When a Zn atom (bonded to 4 O; 3.46 Å from the defect) at an O vacancy (charge 0; the missing O was bonded to 4 Zn; nearest metals Zn at 1.3 Å, Zn at 1.7 Å, Zn at 1.8 Å, Zn at 2.9 Å and Zn at 3.5 Å) in non-crystalline Ga-Zn oxide of metal composition Ga:Zn = 1:5 is calculated with LAK on r2SCAN geometries (remark: such values missed their lab check; a learned potential made the glass), the quadrupole coupling C_Q of ⁶⁷Zn is 12.8 MHz.

When a Zn atom (bonded to 4 O; 3.27 Å from the defect) at an O vacancy with one H 3.7 Å away (charge -1; as H on metal; the missing O was bonded to 1 Ga and 3 Zn; the metals nearest to the vacant site are Ga at 1.3 Å, Ga at 1.7 Å, Zn at 2.3 Å, Zn at 3.3 Å and Zn at 3.4 Å) in a-InGaZnO (In:Ga:Zn = 1:3:6) is calculated with HSE06 on r2SCAN geometries (remark: such values missed their lab check; a learned potential made the glass; metals trap two of the electrons, and in HSE06 such forms are almost never as stable as charge +1), the quadrupole coupling C_Q of ⁶⁷Zn is -16.5 MHz.

When a Zn atom (neighbours O at 1.93, 1.96 and 2.05 Å; H at 1.64 Å; nearest metal In at 2.91 Å; 1.64 Å from the defect) at an O vacancy holding two H (charge 0; as two H on metals; the missing O was bonded to 3 In and 1 Zn; nearest metals In at 2.0 Å, Zn at 2.1 Å, In at 2.2 Å, In at 2.3 Å and Zn at 3.6 Å) in a-InGaZnO (In:Ga:Zn = 2:1:2) is calculated with r2SCAN (remark: such values missed their lab check; a learned potential made the glass), the quadrupole coupling C_Q of ⁶⁷Zn is 23.4 MHz and the field-gradient asymmetry η is 0.09.

We ran HSE06 on r2SCAN geometries on a Zn atom (with a share of the trapped electrons; neighbours O at 1.95, 1.98 and 2.06 Å; nearest metal In at 2.75 Å; 2.77 Å from the defect) at interstitial H (charge -1; as a hydroxyl; nearest metals Zn at 2.4 Å, Zn at 2.5 Å, Zn at 2.8 Å, Zn at 2.8 Å and Zn at 2.8 Å) in non-crystalline In-Zn oxide of metal composition In:Zn = 1:1 (remark: such values missed their lab check; a learned potential made the glass; it may ionize in a larger cell; metals trap two of the electrons, and in HSE06 such forms are almost never as stable as charge +1) and found that its quadrupole coupling C_Q of ⁶⁷Zn is 29.6 MHz and its field-gradient asymmetry η is 0.14.

When a Zn atom (bonded to 4 O and 1 H; to 4 O without the defect; 1.71 Å from the defect) at an O vacancy holding one H (charge -1; as H on metal; the missing O was bonded to 2 Ga and 1 Zn; nearest metals Zn at 1.7 Å, Ga at 1.9 Å, Zn at 2.5 Å, Zn at 3.0 Å and Ga at 3.1 Å) in non-crystalline Ga-Zn oxide of metal composition Ga:Zn = 1:1 is calculated with r2SCAN (remark: such values missed their lab check; a learned potential made the glass; metals trap two of the electrons; includes a lasting rearrangement of the glass; the sign means little, as η is near 1), the quadrupole coupling C_Q of ⁶⁷Zn is -21.4 MHz and the field-gradient asymmetry η is 0.90.

When a Zn atom (neighbours O at 1.92, 1.95, 2.02 and 2.17 Å; nearest metal Ga at 2.75 Å; 2.46 Å from the defect) at interstitial H (charge +1; as a hydroxyl; nearest metals Zn at 2.5 Å, Zn at 2.5 Å, In at 2.7 Å, In at 2.7 Å and In at 2.7 Å) in a-InGaZnO (In:Ga:Zn = 1:1:2) is calculated with r2SCAN (remark: such values missed their lab check; a learned potential made the glass; includes a lasting rearrangement of the glass), the quadrupole coupling C_Q of ⁶⁷Zn is 34.3 MHz and the field-gradient asymmetry η is 0.53.

We ran LAK on r2SCAN geometries on a Zn atom (bonded to 5 O at 1.98 to 2.12 Å) in non-crystalline In-Zn oxide of metal composition In:Zn = 2:1 (defect-free, quenched sample 5) (remark: such values missed their lab check; a learned potential made the glass) and found that its quadrupole coupling C_Q of ⁶⁷Zn is 8.3 MHz.

When a Zn atom (bonded to 3 O; to 4 O without the defect; 1.44 Å from the defect) at an O vacancy (charge 0; the missing O was bonded to 2 In and 2 Zn; nearest metals Zn at 1.4 Å, In at 1.8 Å, Zn at 1.9 Å, In at 2.5 Å and In at 3.5 Å) in a-InGaZnO (In:Ga:Zn = 2:1:3) is calculated with r2SCAN (remark: such values missed their lab check; a learned potential made the glass), the quadrupole coupling C_Q of ⁶⁷Zn is -15.8 MHz and the field-gradient asymmetry η is 0.75.

We ran LAK on r2SCAN geometries on a Zn atom (bonded to 4 O; 3.19 Å from the defect) (the lower in coupling of 2 such) at interstitial H (charge -1; as a hydroxyl; nearest metals Zn at 2.4 Å, Zn at 2.7 Å, Zn at 2.7 Å, In at 2.8 Å and In at 2.9 Å) in amorphous In-Zn oxide (In:Zn = 1:3) (remark: such values missed their lab check; a learned potential made the glass; it may ionize in a larger cell; metals trap two of the electrons, and in HSE06 such forms are almost never as stable as charge +1; includes a lasting rearrangement of the glass) and found that its quadrupole coupling C_Q of ⁶⁷Zn is 12.3 MHz.

When a Zn atom (bonded to 3 O and 1 H; to 4 O without the defect; 1.79 Å from the defect) at an O vacancy holding one H (charge +1; as H on metal; the missing O was bonded to 1 In, 1 Ga and 1 Zn; nearest metals Ga at 1.9 Å, Zn at 1.9 Å, In at 2.2 Å, Ga at 3.5 Å and Ga at 3.5 Å) in a-InGaZnO4 obtained at a quenching rate of 3 K ps⁻¹ is calculated with LAK on r2SCAN geometries (remark: such values missed their lab check; a learned potential made the glass), the quadrupole coupling C_Q of ⁶⁷Zn is 18.6 MHz.

When a Zn atom (bonded to 5 O; 3.90 Å from the defect) at an O vacancy with one H 3.3 Å away (charge -1; as H on metal; the missing O was bonded to 3 In and 1 Zn; the metals nearest to the vacant site are In at 1.7 Å, In at 2.1 Å, In at 2.5 Å, In at 2.7 Å and Zn at 3.7 Å) in a-InGaZnO (In:Ga:Zn = 3:1:2) is calculated with r2SCAN (remark: such values missed their lab check; a learned potential made the glass; it may ionize in a larger cell; metals trap two of the electrons, and in HSE06 such forms are almost never as stable as charge +1), the quadrupole coupling C_Q of ⁶⁷Zn is -23.2 MHz and the field-gradient asymmetry η is 0.35.

We ran LAK on r2SCAN geometries on a Zn atom (bonded to 4 O; 2.62 Å from the defect) at interstitial H (charge +1; as a hydroxyl; nearest metals Zn at 2.4 Å, Zn at 2.6 Å, Zn at 2.6 Å, Zn at 2.8 Å and Zn at 2.9 Å) in non-crystalline In-Zn oxide of metal composition In:Zn = 1:5 (remark: such values missed their lab check; a learned potential made the glass; includes a lasting rearrangement of the glass) and found that its quadrupole coupling C_Q of ⁶⁷Zn is 23.6 MHz.

We ran r2SCAN on a Zn atom (bonded to 4 O; 3.26 Å from the defect) at an O vacancy holding two H (charge 0; as two H on metals; the missing O was bonded to 3 Ga; nearest metals Ga at 1.8 Å, Ga at 2.1 Å, Ga at 2.2 Å, Zn at 3.4 Å and Ga at 3.5 Å) in non-crystalline Ga-Zn oxide of metal composition Ga:Zn = 2:1 (remark: such values missed their lab check; a learned potential made the glass) and found that its quadrupole coupling C_Q of ⁶⁷Zn is 13.6 MHz and its field-gradient asymmetry η is 0.20.

When a Zn atom (bonded to 5 O; to 4 O without the defect; 2.31 Å from the defect) at an O vacancy (charge +2; the missing O was bonded to 1 In and 3 Zn; nearest metals Zn at 1.9 Å, Zn at 2.3 Å, In at 2.3 Å, Zn at 2.6 Å and Zn at 2.9 Å) in non-crystalline In-Zn oxide of metal composition In:Zn = 1:2 is calculated with HSE06 on r2SCAN geometries (remark: such values missed their lab check; a learned potential made the glass), the quadrupole coupling C_Q of ⁶⁷Zn is -26.2 MHz.

We ran LAK on r2SCAN geometries on a Zn atom (bonded to 4 O; 2.78 Å from the defect) at an O vacancy with one H 3.8 Å away (charge -1; as H on metal; the missing O was bonded to 1 Ga and 2 Zn; the metals nearest to the vacant site are In at 1.6 Å, In at 1.8 Å, Zn at 1.9 Å, Zn at 3.5 Å and In at 3.6 Å) in a-InGaZnO (In:Ga:Zn = 5:1:3) (remark: such values missed their lab check; a learned potential made the glass; it may ionize in a larger cell; metals trap two of the electrons, and in HSE06 such forms are almost never as stable as charge +1) and found that its quadrupole coupling C_Q of ⁶⁷Zn is 26.1 MHz.

We ran r2SCAN with semicore states on a Zn atom (bonded to 4 O at 1.86 to 2.21 Å) in amorphous Ga-Zn oxide (Ga:Zn = 1:2) (defect-free, quenched sample 4) (remark: such values missed their lab check; a learned potential made the glass) and found that its quadrupole coupling C_Q of ⁶⁷Zn is 46.8 MHz.

We ran r2SCAN on a Zn atom (bonded to 5 O; 2.66 Å from the defect) at interstitial H (charge +1; as a hydroxyl; nearest metals Zn at 2.4 Å, In at 2.6 Å, Zn at 2.7 Å, In at 2.7 Å and In at 2.8 Å) in non-crystalline In-Zn oxide of metal composition In:Zn = 5:1 (remark: such values missed their lab check; a learned potential made the glass) and found that its quadrupole coupling C_Q of ⁶⁷Zn is -13.1 MHz and its field-gradient asymmetry η is 0.71.

We ran HSE06 on r2SCAN geometries on a Zn atom (bonded to 4 O; 3.80 Å from the defect) at interstitial H (charge -1; as a hydroxyl; nearest metals Zn at 2.3 Å, Zn at 2.4 Å, Zn at 2.5 Å, In at 2.9 Å and Zn at 2.9 Å) in a-InGaZnO (In:Ga:Zn = 5:1:6) (remark: such values missed their lab check; a learned potential made the glass; it may ionize in a larger cell; metals trap two of the electrons, and in HSE06 such forms are almost never as stable as charge +1; includes a lasting rearrangement of the glass) and found that its quadrupole coupling C_Q of ⁶⁷Zn is 15.5 MHz.

We ran HSE06 on r2SCAN geometries on a Zn atom (bonded to 4 O; to 5 O without the defect; 2.33 Å from the defect) at interstitial H (charge +1; as a hydroxyl; nearest metals Zn at 2.3 Å, Ga at 2.4 Å, Zn at 2.5 Å, Ga at 2.6 Å and Zn at 3.1 Å) in a-InGaZnO (In:Ga:Zn = 1:1:4) (remark: such values missed their lab check; a learned potential made the glass; includes a lasting rearrangement of the glass; the sign means little, as η is near 1) and found that its quadrupole coupling C_Q of ⁶⁷Zn is -10.0 MHz.

When a Zn atom (bonded to 3 O; to 4 O without the defect; 2.01 Å from the defect) at an O vacancy (charge 0; the missing O was bonded to 2 In and 1 Zn; nearest metals In at 1.8 Å, Zn at 2.0 Å, In at 2.1 Å, In at 3.5 Å and Ga at 3.5 Å) in a-InGaZnO (In:Ga:Zn = 4:2:3) is calculated with LAK on r2SCAN geometries (remark: such values missed their lab check; a learned potential made the glass), the quadrupole coupling C_Q of ⁶⁷Zn is 48.0 MHz.

When a Zn atom (bonded to 4 O; 3.82 Å from the defect) at an O vacancy holding one H (charge +1; as H on metal; the missing O was bonded to 3 Ga and 1 Zn; nearest metals Ga at 1.8 Å, Ga at 2.0 Å, Ga at 2.4 Å, Zn at 2.6 Å and Ga at 3.6 Å) in a-InGaZnO (In:Ga:Zn = 1:4:1) is calculated with LAK on r2SCAN geometries (remark: such values missed their lab check; a learned potential made the glass), the quadrupole coupling C_Q of ⁶⁷Zn is -29.8 MHz.